| Crystal | Symmetry | Theory | Theoretical Eg (direct) [eV] | Theoretical band gap in the presence of spin-orbit coupling [eV] |
|---|---|---|---|---|
| AlIMgTe2 | #122 | HSE06 | 2.70 | 2.44 |
| Ca7Ge2S6 | #166 | HSE06 | 1.70 | 1.25 |